First-principles data

Compound  Space group  Theory  Remark  Result  experiment
MnPd2  Immm, orthorhombic  r2SCAN  not the ground state  D(E) averaged from about 0.2 eV below to about 0.2 eV above EF 0.384 states/eV per atom; average electron speed at the Fermi level 6.857 10⁵ m/s; spin polarisation near the Fermi level -30.42 %; highest spin moment of any atom 4.251 μ_B  MnPd2 (orthorhombic, Pnma): ordered moment 4 μB (powder, for Mn, sample with 32 at% Mn, neutron diffraction)
Ta2MoNi  P4/mmm, tetragonal  HSE06  without LO-TO splitting  highest-frequency Γ mode without LO–TO splitting 259 cm^-1  -
BaAlGaSe4  Ama2, orthorhombic  PBEsol  -  bulk modulus B 30 GPa  -
WTiRu6  P-6m2, hexagonal  PBEsol+DMFT  -  max. long-lived d moment (PM state) 0.136 μ_B; largest instantaneous d-electron local moment 1.570 μ_B; quasiparticle mass renormalisation 1.172  -